HfTa2SnSe8 in P2/m, sheet, 1 layer; HSE06+D3(BJ); N(E) within ~0.2 eV of EF 0.190 states/eV per atom
tetragonal V4CrMn in P4/mmm, neutral Cr antisite on the vanadium site (next to 4 Cr, 1 Mn and 9 V), 24-atom cell, from the pure elements; r²SCAN; defect formation enthalpy ΔHf 0.24 eV
orthorhombic Cr2MoCo5 in Cmmm; HSE; calculated band-gap energy 0.00 eV
Nb6Si3S3TeSe2 in P31m; LDA (remark: doubtful: it includes the strain energy of another functional's geometry); energy relative to the composition-weighted average of Nb2SiSTe and Nb2SiSSe in their P3m1 forms 0.274 meV/atom
cubic BaSnF6 in Fm-3m, (001) surface plane, 9.1 Å film; LDA; ionisation energy 9.22 eV
orthorhombic TaRh in Pmma, (001) surface plane, 4.8 Å film; r²SCAN; work function φ 4.76 eV
orthorhombic BaSr2O3 in Immm, (100) surface plane, 9.2 Å film; LDA (remark: doubtful: it includes the strain energy of another functional's geometry); specific surface energy 1.22 J/m²
orthorhombic Ag3PS4 in Pmn21, In incorporated on the Ag sublattice (site 1 of 2), 1 in 12; WC (remark: doubtful: it includes the strain energy of another functional's geometry); ΔE_sub -0.02 eV
orthorhombic Cu2HgSiS4 in Pmn21; optPBE-vdW (remark: doubtful: it includes the strain energy of another functional's geometry); formation energy per atom -0.46 eV atom⁻¹
Ba2Ir3O9 in I23, Sb substituting for Ir, 1 in 6; r2SCAN+D3(BJ); ΔE_sub -2.67 eV
tetragonal LaRuGe in P4/nmm, (100) surface plane, 8.6 Å film; LDA; work function φ 3.50 eV
tetragonal Ir3Zn in I4/mmm, Ag incorporated on the Zn sublattice, 1 in 8; SOGGA; N(E) within ~0.4 eV of EF 0.688 states/eV per atom